Calculated properties

crystal; space group; case; method; remark; result
PtCuSrGe2; No. 119; -; HISS; -; theoretical band gap 0.00 eV
Pt5Pu; No. 216; -; PBEsol; not the ground state; "density of states within about 0.4 eV of the Fermi level 1.735 states/eV per atom; spin polarisation near the Fermi level 62.12 %; largest spin moment on one atom 4.542 μB"
Co5Nb; No. 65; -; r²SCAN; -; formation energy 0.01 eV per atom
NbIr8; I4/mmm; (110) surface, 11.6 Å film; PBEsol; -; density of states within about 0.2 eV of the Fermi level 1.120 states/eV per atom